Computed values

According to HSE06, ordered Ba0.5Sr0.5CdSb2 (#99) (m/n superlattice, m = 3, n = 3) has a computed VBM–CBM gap of 0.00 eV.
According to BEEF-vdW, LiCa2CuO4 (#123) has a computed VBM–CBM gap of 0.31 eV.
At the PBEsol level, anti-CdI2-type dititanium monoxide shows a computed VBM–CBM gap of 0.00 eV.
According to BEEF-vdW, CuIrAl4 (Pmmn) (2 + 2 superlattice) has a computed VBM–CBM gap of 0.00 eV.
According to r²SCAN-L, CaTiSb2 (R-3m) has a computed VBM–CBM gap of 0.00 eV.
At the HSEsol level, Ba8PbGeP2 (#123) (m/n superlattice, m = 1, n = 1) shows a computed VBM–CBM gap of 0.00 eV.
According to HSE06, A15 Ta3Au (#223) has a computed VBM–CBM gap of 0.00 eV. Measurements on Ta3Au (Pm-3n) find a band gap of 0 eV (A15, a metal, no gap).
At the SCAN level, IrAl5 (P4/mmm) shows a computed VBM–CBM gap of 0.00 eV.